DFT results

Task: estimate the r2SCAN result for orthorhombic Am(BH4)2 [#43].
Answer: magnetic moment 0.64 μ_B/atom

Q: What does r²SCAN+U give for tetragonal Sr2CeYCu2RuO10 [#107]?
A: The magnetic moment is 0.00 μ_B/atom.

Task: estimate the r²SCAN+rVV10 result for LiTl2U2S6 [C2/m].
Answer: magnetic moment 0.00 μ_B/atom

Q: What does r2SCAN give for tetragonal SrCo2GeAs [#107]?
A: The magnetic moment is 0.00 μ_B/atom.

Task: estimate the r2SCAN result for tetragonal CoNi9Ga2 [#123].
Answer: magnetic moment 0.53 μ_B/atom

Task: estimate the r²SCAN+U result for rhombohedral ZnNi2SbO6 [#146].
Answer: magnetic moment 0.30 μ_B/atom

Q: What does r²SCAN+U give for triclinic Cs2Ce3Br8 [#2]?
A: The magnetic moment is 0.46 μ_B/atom.

Task: estimate the r2SCAN result for orthorhombic ordered Ba2.5Sr0.5Ag [#71].
Answer: magnetic moment 0.00 μ_B/atom